Calculated properties

crystal	space group	case	theory	strain energy [meV/atom]	uniaxial stress σ (positive in tension) [GPa]
Pb3SnS4	C2/c	-0.5% uniaxial strain along [001]	N12	0.154	-0.314